Calculated properties

HCl adsorbed on bare GaAs(110) (coverage 0.74 per nm², intact) was studied in r2SCAN+rVV10 (remark: at best metastable, as a reacted form is lower in r2SCAN+rVV10), where its shortest Cl_ads–Ga_surf bond distance equals 2.83 Å and its largest change in chlorine-hydrogen bond length on adsorption equals 0.009 Å.
Within r2SCAN+rVV10, HCl adsorbed on the clean GaN(10-10) surface (coverage 1.01 per nm², reacted: split into Cl (on Ga) and H (on N), 1 Cl-H bond opened) is found to have a shortest Cl_ads–Ga_surf bond distance of 2.17 Å and a shortest H_ads–N_surf bond distance of 1.02 Å.